First-principles data

rVV10 predicts that cubic TiFe4Ir (space group F-43m) (+1.2% uniaxial deformation along [001]) has a total magnetic moment per atom of 1.2 μ_B/atom.

LDA gives cubic UCo2 (space group Fd-3m) a total magnetic moment per atom of 0.2 μ_B/atom.

PBEsol predicts that tetragonal CoNi2Cu2Al5 (space group P4mm) has a total magnetic moment per atom of 0.0 μ_B/atom.

TM gives rhombohedral CdIrF6 (space group R-3) (fixed HgIrF6 cell) a total magnetic moment per atom of 0.1 μ_B/atom.